Crystal; Symmetry; Case; Functional; Result; experiment
rock-salt ZrN; Fm-3m; -; DFT (PBEsol); "shear modulus 161 GPa; Young's modulus 404 GPa"; shear modulus = 157 GPa (cubic rocksalt), Young's modulus = 510 GPa (fcc)
orthorhombic Pd2CuB; Cmcm; (1 3 0) facet; DFT (r2SCAN); surface energy 1.39 J/m2; -